DFT results

Within r²SCAN, a neutral Ir vacancy in ScIrCoB2 (I-4m2) (25-atom cell) is found to have an average nearest-neighbor outward relaxation at the defect site of 0.068 Å and a maximum host-atom displacement of 0.164 Å. Within HSE, FeRh2Al3 (P4/mmm) (remark: doubtful: it includes the strain energy of another functional's geometry) is found to have a formation energy per atom of -0.9 eV/atom. Within HSE, Rh substituting for In in Ni3In (P63/mmc) (1 in 6) is found to have a DOS within ~0.4 eV of EF of 0.354 states/eV per atom and a highest spin moment of any atom of 0.816 μB. A two-dimensional structure of TaSnSe4 (C2/m, monoclinic) (2L) was studied in r²SCAN, where its DOS within ~0.2 eV of EF equals 0.404 states/eV per atom. Within GGA-PBEsol, a (010)-oriented surface of Cd4HgS4Se (Imm2, orthorhombic) (thickness t = 4.2 Å) is found to have an ionization potential (IP) of 5.6 eV. Within HSE06+D3, As2S2Se (P2_1/c, monoclinic) is found to have a volume of 25 A^3/atom. A (001)-oriented surface of rock-salt ThN (thickness t = 15.4 Å) was studied in HSE (remark: doubtful: it includes the strain energy of another functional's geometry), where its surface energy σ equals 1.3 J/m^2. Within GGA-PBEsol, La2AuIn8 (P4/mmm, tetragonal) is found to have a lattice parameter a of 4.771 Å and a unit-cell edge length c of 12.22 Å. Zr6ON3 (R3) was studied in MS1 (remark: doubtful: it includes the strain energy of another functional's geometry), where its formation energy per atom equals -1.7 eV/atom. Within r²SCAN, RuPd2Ni3GeSi2 (Amm2, orthorhombic) is found to have a formation energy per atom of -0.5 eV/atom. NaIrS2 (P-3m1) was studied in GGA-PBEsol, where its single-crystal elastic constant C13 equals 40.87 GPa, its single-crystal elastic constant C33 equals 97.05 GPa, its single-crystal elastic constant C44 equals 26.98 GPa, its Poisson's ratio νH in the Hill approximation equals 0.280, its longitudinal sound velocity vl (polycrystalline) equals 4.496 km s⁻¹ and its vt (polycrystal) equals 2.486 km s⁻¹. Within r2SCAN+D3(BJ), neutral hydrogen in an interstitial position (H_i) in InGa7Te2Se6 (P3m1, trigonal) (pure-element reservoirs, 48-atom supercell) is found to have a formation energy of 1.9 eV.